Simulation summary

formula & space group & case & functional & remark & result & experiment \\
\hline
BaSeF & Cmce, #64 & - & r²SCAN & - & cell volume per atom 25.6 Å^3/atom & - \\
Sc$_6$Mg$_2$O & Fm$\bar{3}$m, #225 & - & r²SCAN & - & formation enthalpy -0.69 eV per atom & - \\
sulvanite Cu$_3$NbTe$_4$ & - & (311) face & r²SCAN & may be polar & surface energy per unit area 0.54 J m-2 & - \\
LuBi$_2$O$_4$Cl & P4/mmm, #123 & - & r²SCAN & - & calculated band-gap energy 1.83 eV & - \\
rock-salt SrO & - & - & r2SCAN's bands and phonons, by Fröhlich's formula & - & larger of the electron and hole Fröhlich coupling constants, using r2SCAN phonons 4.3 & - \\
Zr5NbC5 & C2/m & dilute N solute & r²SCAN & - & E$_{sol}$(N_C) -3.27 eV; solution energy of N on the C site at saturation 0.35 eV; N_C defect relaxation volume ΔV$_{rel}$ -1.7 Å³ & - \\
Ga$_4$SiO$_8$ & C2/m, #12 & - & QSGW with the vertex & - & E$_g$ (QSGW with vertex corrections) 6.51 eV; smallest direct gap in vertex-corrected quasiparticle self-consistent GW 6.53 eV & - \\
cubic SrZrO$_3$ & - & (100) face & r²SCAN & - & surface energy per unit area 1.18 J m-2 & - \\
Hg$_{16}$Cd$_{15}$TcO$_{16}$Se$_{16}$ & P1, #1 & - & HSE & - & calculated band-gap energy 0.00 eV & - \\
Cu$_{15}$Cd$_8$TiSn$_8$Te$_{16}$S$_{16}$ & P1, #1 & - & r2SCAN+rVV10 & the magnetic order is undecided & net spin moment 0.02 μB/atom & - \\
LaCO & C2/m, #12 & - & r²SCAN & - & r2SCAN high-frequency relative permittivity 4.34 & - \\
ScTi$_4$N$_5$ & C2/m, #12 & - & r²SCAN & - & density 5.19 g cm⁻³; energy above the convex hull of competing phases 6 meV/atom; E$_{coh}$ 6.66 eV per atom; total DOS at the Fermi energy 0.35 per eV per atom & - \\
Nb$_2$SeF$_{14}$ & P2$_1$/c, #14 & - & HSE & - & calculated smallest direct band-gap energy E$_g$,dir 6.97 eV & - \\
Zn6VO4(PO4)3 & P1 & - & HSE & - & cell volume per atom 13.6 Å^3/atom & - \\
A15 W$_3$Si & Pm$\bar{3}$n, #223 & - & r²SCAN & - & density 16.24 g cm⁻³; energy above the convex hull of competing phases 66 meV/atom; E$_{coh}$ 7.20 eV per atom; total DOS at the Fermi energy 0.38 per eV per atom & density = 16.2 g/cm³ (X-ray) \\
Ba$_3$CaTi$_4$O$_{12}$ & I4mm, #107 & - & r2SCAN+rVV10 & - & calculated band-gap energy 2.35 eV & - \\
Sr$_3$MnTi$_2$O$_9$ & P$\bar{3}$m1, #164 & - & HSE & - & calculated smallest direct band-gap energy E$_g$,dir 3.48 eV; calculated band gap with SOC 3.37 eV & - \\
Cu$_3$AsS$_4$ & I$\bar{4}$2m, #121 & - & r2SCAN+rVV10 & - & formation enthalpy -0.29 eV per atom & Cu3AsS4 (enargite, Pmn21): formation enthalpy = -179 kJ/mol (298.15 K) \\
Gd2Al3 & Fdd2 & (100) surface & r²SCAN & - & surface energy per unit area 1.27 J m-2 & - \\
HfCuGe$_2$ & P4/nmm, #129 & (001) face & r²SCAN & on the Hf side of (001), with the saddle 0.33 eV below the gas & dissociative adsorption barrier of gas-phase H$_2$O (r2SCAN) 0.00 eV & - \\
TbPdGe & Imm2 & - & r²SCAN & - & bulk modulus B$_0$ 106 GPa & - \\
LaCo$_2$GeC & Cmcm, #63 & - & r²SCAN & - & formation enthalpy -0.32 eV per atom & - \\
AlSe & R$\bar{3}$m, #166 & - & HSE06+D3 & - & formation enthalpy -0.78 eV per atom & - \\
GdAgSe$_2$ & R$\bar{3}$m, #166 & - & r²SCAN & - & bulk modulus B$_0$ 60 GPa & - \\